{"formula": "SiH2Cl adsorbed on Si-terminated IrSi(011) (axes b < a < c) precovered with 19.1 Ir per nm²", "case": "1.57 nm² cell", "xc": "rev-vdW-DF2", "remark": "this method missed its lab check on clean surfaces; an adsorbed state may be short-lived", "E_form (ref. SiH4(g), HCl(g), H2(g)) [eV]": -2.58, "adsorption energy difference from the bare surface (positive if weaker) [eV]": -0.15}
{"formula": "thermal ALD of Ti5Si3 with an Ti[N(CH3)2]4 half-cycle followed by a Si2H6 half-cycle on Si/Ti-terminated Ti5Si3(0001)", "case": "doses: 10 Pa for 2 s then 100 Pa for 10 s, with 5 s purges", "xc": "a mean-field microkinetic model on optB88-vdW//rev-vdW-DF2 (worse than guessing on published processes)", "remark": "this model missed its lab check; the model has no sink for the precursor's carbon, so any that stays limits growth; no growth of Ti5Si3, with solid SiC favoured; that may be false, as this functional puts deposition too far uphill", "net GPC (Si, 300 °C) [atoms/nm²]": 0.00, "net GPC (Ti, 300 °C) [atoms/nm²]": 0.00, "net GPC (Si, 400 °C) [atoms/nm²]": 0.00, "net GPC (Ti, 400 °C) [atoms/nm²]": 0.00}
{"formula": "wurtzite GaN", "sg": "P63mc, No. 186", "case": "(V(Ga) + Mn(Ga)) complex, charge -2, spin 3/2, about Cs symmetry, nucleus: Ga with 4 N at 1.85 to 1.98 Å, 3.17 Å from the atom with the most spin, mean of 2 alike", "xc": "HSE06", "remark": "may be spin-contaminated; the isotropic part lacks core polarization", "⁶⁹Ga principal hyperfine coupling constant (smallest in magnitude) [MHz]": 19.5, "gallium-69 hyperfine parameter along the principal axis of second-strongest coupling [MHz]": 20.2, "⁶⁹Ga principal hyperfine coupling constant (largest in magnitude) [MHz]": 24.0}
{"formula": "uncoated beta-Mo2N(001)", "case": "ordered monolayer of the thiol C4H10S (R-SH → RS* + ½ H2, R = butyl), 3.69 molecules/nm², 2 per cell", "xc": "r2SCAN+rVV10 on rev-vdW-DF2 geometries", "remark": "not checked against measurements; r2SCAN+rVV10's magnetism here may be an artefact", "work function of the bare surface [eV]": 3.80}